First-principles data

Ge2BiSbS5 [Cm] / PET-OMat-S (machine-learned potential) (remark: doubtful: the cell and its end members may not have kept one structure) / energy relative to the composition-weighted average of Ge2Sb2S5 and Ge2Bi2S5 in their Cm forms 1.651 meV per atom
Co3Cu2 [C2/m] / MEAM (force field) / volume 11.6 Å³/atom
MgO(100) surface [P42/mnm], 5.6 Å slab / r2SCAN+D4 / electron affinity χ 1.57 eV [lab value: MgO (Fm-3m): electron affinity = 1 eV]
InGaNAs(11-20) surface [P3m1], 3.8 Å slab / PBE / electron affinity χ 3.49 eV
SrTaNO2(010) surface [Pmc21], 23.0 Å slab / MACE-MPA-0 (machine-learned potential) / specific surface energy 1.40 J/m^2
TiTa2NbAl12 [Pmmm], Nb(Al)^{0} defect (site 1 of 6), calculated in a cell of 32 atoms / PBE / average outward displacement of the defect's nearest neighbors 0.020 Å / largest displacement of a host atom 0.067 Å
InGaN2(11-20) surface [P3m1], 6.6 Å slab / LDA / electron affinity χ 4.84 eV
Li2TiSiO5 [P4/nmm] / PBEsol / mean clamped-ion dielectric constant 3.595 / zero-frequency electronic refractive index (directional average) 1.896 / birefringence (n_e − n_o) -0.061
C54 TiSi2(010) surface [Fddd], 6.2 Å slab / PW91 / electron work function 4.70 eV [lab value: TiSi2 (Fddd): work function = 3.95 eV]
lonsdaleite (C) [P63/mmc], (0001) facet, d_slab = 6.2 Å, hydrogen termination / r2SCAN / VBM depth below vacuum 3.56 eV
gamma-Si3N4, C(N) defect, with 3.12% carbon / rSCAN / net spin magnetisation per cell 1 Bohr magnetons / maximum site-projected spin moment 0.277 Bohr magnetons
AgP2VSe6 [C2], isolated sheet, layer count 1 / r2SCAN+D3(BJ) (remark: doubtful: the cells may differ in a second way, such as a distortion that only some of them made, so their differences needn't come from the stated change) / VBM depth below vacuum 5.64 eV
LiZn [Pm-3m], (110) surface, 6.4 Å film / PBE+D3(BJ) / DOS within ~0.2 eV of E_F 0.338 states/eV per atom
SrHfCO [R3m], (11-20) surface, 5.2 Å film / PBE / mean nearest-neighbor separation 2.227 Å / slab thickness between the outermost nuclei 4.154 Å / minimum distance between any two atoms 2.140 Å
In4TeSeS2 [Pm] / r2SCAN+D4 / hole eff. mass (directional harmonic avg.) 0.279 m_e
ZnGeBr6 [R3], isolated sheet, layer count 1 / HSE06@PBE / computed smallest direct gap 2.485 eV
Ge3C [P63mc], V(Ge)^{0} defect (next to 3 C), calculated in a cell of 32 atoms / PBEsol / average outward displacement of the defect's nearest neighbors -0.004 Å / largest displacement of a host atom 2.010 Å
BiSbI6, isolated sheet / GLLB-SC / computed bandgap energy 3.71 eV
Hg2Mg3Zn3S4Se4 [P1] / PBEsol+D3(BJ) (remark: doubtful: it includes the strain energy of another functional's geometry) / enthalpy of formation -0.79 eV/atom
Cu2TlSe2(100) surface [I4/mmm], 5.7 Å slab / BLYP / DOS within ~0.2 eV of E_F 0.511 states/eV per atom
HfTi2TaSi8 [Pm], Hf(Ti)^{0} defect (site 2 of 2), calculated in a cell of 24 atoms / r2SCAN / DOS within ~0.4 eV of E_F 0.327 states/eV per atom
ZrRuNiSi2 [I-4m2], V(Ru)^{0} defect, 25-atom supercell, referenced to the pure elements / PET-OMat-S (machine-learned potential) / E_form 1.20 eV
zinc-blende GaP(110) surface, 3.8 Å slab / PBE+D3(BJ) (remark: doubtful: it includes the strain energy of another functional's geometry) / specific surface energy 0.88 J/m^2 [lab value: surface energy = 0.94 J/m² ((110) face, fracture energy, fracture experiments)]
β-Sn3N4(0001) surface, 8.7 Å slab / PBE / electron work function 5.72 eV
ZnCuSi2O6 [Cm] / HSE06 / maximum site-projected spin moment 0.638 Bohr magnetons
hcp Ni(0001) surface [P63/mmc], 10.0 Å slab / PBEsol / computed bandgap energy 0.00 eV [lab value: bulk Ni (Fm-3m): band gap = 0 eV (a metal, no gap)]
NbSe2, P(Se) defect in a sheet, in-plane strain ε_xx = ε_yy = +0.5%, 7.14% P / GFN1-xTB (tight binding) / DOS within ~0.4 eV of E_F 0.950 states/eV per atom
Ni3Fe [Pmmn] / PBEsol / a-axis lattice constant 3.996 Å / lattice parameter b 4.937 Å / c-axis length 4.285 Å / ρ 9.110 g/cc / mean nearest-neighbor separation 2.450 Å / minimum distance between any two atoms 2.447 Å
Na2PtH4 [I4/mmm] / LDA / computed bandgap energy 1.92 eV
beta-brass (CuZn) [Pm-3m], (110) surface, 12.4 Å film / PBE+D3(BJ) (remark: doubtful: it includes the strain energy of another functional's geometry) / specific surface energy 1.82 J/m^2
Fe4SeTe3 [Amm2] / PBE+D3(BJ) / magnetic moment per atom 0.96 μB per atom
Ti4HgPbC2 [P-6m2] / PBE / DOS within ~0.4 eV of E_F 0.508 states/eV per atom